Simulation summary

Q: What does r2SCAN with a full core hole give for an O atom (neighbours In at 2.09 Å (which has 5 O), In at 2.15 Å (6 O), In at 2.24 Å (6 O)) in a-In–Ga–Zn–O with cation ratio In:Ga:Zn = 2:1:2 (non-defective cell, melt-quench realization 3, spectrum broadened by 1 eV, photon energies calibrated using the experimental ZnO peak) (remark: such values missed their lab check; a learned potential made the glass)?
A: The onset of the O K-edge absorption (where the cross-section reaches 0.25 Mb) is 531.11 eV, the centroid of the O K-edge absorption (over 528 to 548 eV) is 537.92 eV, the peak energy of the O K-edge absorption (1st of 2 peaks) is 533.3 eV and the peak energy of the O K-edge absorption (2nd of 2 peaks) is 536.9 eV.

Q: What does B2GP-PLYP-D3(BJ)//ωB97X-D3(BJ) give for the electron-attachment-induced cleavage of vapor-phase IrH(PF₃)₂ into neutral Ir(PF₃)₂ and the atomic hydrogen anion (remark: not checked against measurements)?
A: The thermochemical threshold energy at 0 K is 2.62 eV.

Task: estimate the PBE0-D3(BJ)/SMD//B3LYP-D4 result for the HF-facilitated splitting of the Si–N linkage of Si(NH₂)₂(OH)-NHSiH₃ (a molecular model of silicon nitride) by water in aqueous media (3 extra explicit H2O, [etchant] = 1 M, associative pathway) (remark: this method missed its lab check; in ωB97M-V/SMD it lies below a neighboring minimum, so is no barrier from that side).
Answer: Gibbs energy of the second transition state relative to the separated reactants (H transfer, 25 °C) -3.4 kJ/mol

Q: What does DFT-HSE06 give for Pᵢ in GaAs (in the lowest-lying minimum on its diffusion path) (remark: the same calculation in r2SCAN missed its lab check)?
A: The lowest principal value of the elastic dipole (positive if it expands the crystal) (charge -1, Fermi level at the valence band top) is 6.5 eV, the middle principal value of the elastic dipole (positive if it expands the crystal) (charge -1, Fermi level at the valence band top) is 9.6 eV and the highest principal value of the elastic dipole (positive if it expands the crystal) (charge -1, Fermi level at the valence band top) is 16.1 eV.

Task: estimate the PBEsol (partly with r2SCAN force constants) + T-matrix and Boltzmann transport result for Sb_Zn in ZnO (q = +3, defect density 1×10²⁰ cm⁻³, without phonon-carrier scattering, orientational average) (remark: the same calculation in r2SCAN missed its lab check on dopants that give free carriers; the defect's scattering is probably a little low; the change in the bonds probably reaches beyond the atoms calculated).
Answer: lattice thermal conductivity at 200 K 30.8 W/(m K), lattice thermal conductivity at 400 K 17.9 W/(m K) and lattice thermal conductivity at 600 K 12.5 W/(m K)

Task: estimate the HSE06 on r2SCAN geometries (VASP) result for Si on Sb's site at the intrinsic stacking fault on (111) in AlSb (space group F-43m) (charge -1) (remark: not checked against measurements; uncertain by about 0.005 eV from the potential step across the fault).
Answer: segregation energy (on the site nearest the fault plane, negative if bound, from the side of the polar fault on which the guest's energy is lower) 0.030 eV and segregation energy (on the lowest site near the fault, negative if bound, from the side of the polar fault on which the guest's energy is lower) 0.007 eV

Task: estimate the HSE06 on r2SCAN geometries result for an O atom (bonded to 2 Ga and 1 Zn at 1.86 to 2.01 Å) (the higher in coupling of 2 such) in a-In–Ga–Zn–O with cation ratio In:Ga:Zn = 2:2:1 (defect-free, melt-quenched sample 1) (remark: such values missed their lab check; a learned potential made the glass).
Answer: quadrupole coupling C_Q of ¹⁷O 6.30 MHz

Task: estimate the HSE06 on r2SCAN+rVV10 geometries result for (Zn, Hf)-codoped w-GaN with Zn on 16.7% and Hf on 16.7% of cation sites (fully relaxed, one Ga₃₂Zn₈Hf₈N₄₈ SQS, lowest unconstrained polarization switching pathway found for 48 f.u.) (remark: not checked against measurements).
Answer: switching barrier 77.0 meV per formula unit

Task: estimate the HSE06-D3(BJ)//r2SCAN+rVV10 with a CCSD(T) cluster correction result for the etch step (*O)3SiBr + HF(g) + H2O(g) → (*O)3SiF + HBr(g) + H2O(g) (HF replacing Br, with H2O as the proton's relay) on (101) surface of α-cristobalite SiO₂ with a single-silanol density of 4.9 nm⁻² (lateral cell size: 1.63 nm²) (remark: not checked against measurements).
Answer: co-adsorption energy of both molecules before reaction (negative if bound) -1.20 eV, reaction energy (from the separated reactants to the separated products) -0.56 eV, reaction energy (from the separated reactants to the adsorbed products, before desorption) -1.18 eV and desorption energy of both gaseous products 0.62 eV

Q: What does DFT-r2SCAN give for interstitial H near the a-HfO₂/a-InGaZnO₄ interface (site in a-InGaZnO₄ at 1.0 Å from interface no. 2, bound to 1 O in the +1 state and to 1 Hf plus 1 In in the -1 state) (remark: one site in one model; one charge is only metastable; includes a wider rearrangement of the stack; the same calculation in HSE06 missed its lab check)?
A: The transition level above valence band of amorphous InGaZnO4 (+1/-1) is 3.04 eV.

Q: What does ωB97M-V/C-PCM//B3LYP-D4 give for the aqueous cleavage of the Si-N bond of Si(NH2)3-NH2 (a cluster model of silicon nitride) by HF2⁻ with NH4⁺ (3 further explicit waters, etchant at 1 mol/L, its parts already together, an alternative to the lowest path found, associative path) (remark: this method missed its lab check; ωB97M-V's Si-N barriers are far below those from measured etch rates)?
A: The Gibbs energy barrier at 25 °C (largest rise from the reactants or any minimum reached first) is 41.7 kJ/mol.

Q: What does PBEsol ΔSCF on r2SCAN+rVV10 geometries give for a surface Al atom (bonded to 3 O, and to F of the adsorbate; 0.2 Å above the adsorbate-free surface's top heavy atom) beside intact adsorbed hexafluorobutadiene on clean (0001) face of Al₂O₃ in the alpha phase (coverage 0.73 × 10¹⁴ cm⁻²) (remark: its lab check passed, but had no case like this)?
A: The core-level Al 2p3/2 binding-energy shift (relative to the substrate's own line) is 0.41 eV.

Task: estimate the DFT-PBEsol result for hafnium-doped wurtzite GaN (6.25% of the cation sites) with 2.08% compensating cation vacancies (fully relaxed, single Ga₄₄Hf₃N₄₈ SQS, single domain) (remark: not checked against measurements).
Answer: piezoelectric constant e33 0.89 C/m², piezoelectric constant e31 -0.38 C/m², piezoelectric constant e15 -0.29 C/m² and piezoelectric constant e31,f of a clamped film -0.64 C/m²

Q: What does rev-vdW-DF2 give for CH₃CH₂NHCH₃/Ni(111)?
A: The zero-point energy change on adsorption is 0.05 eV, the net Bader charge on the adsorbate is 0.10 e, the work function change on adsorption (one adsorbate per 0.85 nm²) is -1.32 eV and the highest harmonic wavenumber of the adsorbate is 3269 cm-1.

Task: estimate the B2GP-PLYP-D3(BJ)//ωB97X-D3(BJ) result for gaseous Ta(iPr)F4 (name: tetrafluoro(isopropyl)tantalum) (remark: not checked against measurements).
Answer: vertical ionization energy 10.46 eV, adiabatic ionization energy 8.99 eV, vertical electron affinity 0.24 eV, adiabatic electron affinity 0.87 eV and anion vertical detachment energy 1.79 eV

Q: What does HSE06 on r2SCAN+rVV10 geometries give for polar orthorhombic (Pca21) HfO2 with Mg on 3.12% of the cation sites and compensating vacancies on 1.56% of the O sites ((001) film at -2% biaxial strain, one quasi-random Hf31MgO63 cell, lowest unconstrained path found for polarization reversal in 32 formula units)?
A: The calculated band gap (at the transition state) is 5.6 eV.

Task: estimate the r2SCAN+rVV10 result for β-Si3N4(0001) with 6.0 NH2 and 6.0 NH per nm², after adsorbing 4.0 HF per nm² (1.50 nm² cell).
Answer: shift of the vacuum level from the unmodified surface (against the potential deep in the slab) 0.69 eV

Q: What does r2SCAN+rVV10 give for Fe_6 on clean TiN(100) (energetically best arrangement flat on the substrate)?
A: The shortest Fe-Fe distance within the cluster is 2.37 Å, the shortest distance to a surface N atom is 1.93 Å, the net Bader charge on the cluster is 0.43 e, the net Hirshfeld spin moment on the cluster is 18.6 μB and the adhesion energy against the free cluster frozen in this shape (positive if bound) is 10.58 eV.

Task: estimate the DFT-HSE06 result for nitrogen substituting for oxygen in amorphous indium gallium oxide with In:Ga = 1:5 (at the oxygen site whose three bonds to gallium measured 1.83, 1.95 and 1.95 Å before defect formation) (remark: a learned potential made the glass; not checked against measurements, and a related check on crystals missed; one site in one model).
Answer: reaction energy of filling the O vacancy (negative if favourable) (from ½N2, charge 0 when empty and -1 when filled, Fermi level at the conduction band minimum) -0.22 eV and reaction energy of filling the O vacancy (negative if favourable) (from ½N2, charge +2 when empty and -1 when filled, Fermi level at the conduction band minimum) -0.22 eV

Q: What does r2SCAN+rVV10 give for a short-circuited Ru(0001)/Hf₀.₅Zr₀.₅O₂(111)/Ru(0001) capacitor with a polar Pca2_1 film (hcp ruthenium strained onto a cation-ordered film of 4 cation planes, sharp-interface monodomain model, polarization relative to the cubic CaF₂-type structure) (remark: not checked against measurements)?
A: The mean out-of-plane polar cation-anion offset in the bulk is 0.17 Å.

Q: What does DFT-PBEsol give for a 6-atom ruthenium cluster on the bare (001) face of β-Mo₂N (lowest-energy structure found, unreacted with the surface) (remark: the same calculation in r2SCAN+rVV10 missed its lab check; a larger cell may hold a lower, longer shape)?
A: The energy per atom relative to the bulk metal is 1.27 eV and the binding energy per atom against free atoms (positive if bound) is 6.50 eV.

Task: estimate the r2SCAN ΔSCF on r2SCAN+rVV10 geometries result for a surface Cu atom (bonded to 9 Cu, and to N of the adsorbate; 0.2 Å above the adsorbate-free surface's top heavy atom) beside intact adsorbed NMe3 on clean (111) surface of copper (coverage 1.14 × 10¹⁴ cm⁻²) (remark: its lab check passed, but had no case like this).
Answer: core-level Cu 2p3/2 binding energy (from the Fermi level, calibrated to one measured line) 932.43 eV, core-level Cu 2p3/2 binding-energy shift (relative to the substrate's own line) -0.38 eV, initial-state part of the Cu 2p3/2 shift (relative to the substrate's own line) -0.34 eV and final-state (screening) part of the Cu 2p3/2 shift (relative to the substrate's own line) -0.04 eV

Q: What does DFT-PBEsol give for wurtzite GaN containing 16.7 at.% lutetium relative to total cations (single-domain (0001) epitaxial film, 0% biaxial strain, alloy modeled by one Ga₄₀Lu₈N₄₈ SQS) (remark: the same calculation in r2SCAN+rVV10 missed its lab check)?
A: The piezoelectric constant d33,f of a clamped film (along its normal) is 4.32 pm/V.

Q: What does r2SCAN+rVV10 give for a free-standing (101) film of 5 cation layers cut from tetragonal (P42/nmc) HfO2 (indexed on a 3.6 × 3.6 × 5.2 Å cell, with 2 × (O replaced by 2 F) on each face per 45 Å² cell) (remark: not checked against measurements; it may have no barrier to the lower form; only metastable)?
A: The mean bond length in cation layer 1 (counted from the surface, mean of both faces) is 2.069 Å, the mean bond length in cation layer 2 (counted from the surface, mean of both faces) is 2.122 Å and the mean bond length in cation layer 3 (counted from the surface, mean of both faces) is 2.129 Å.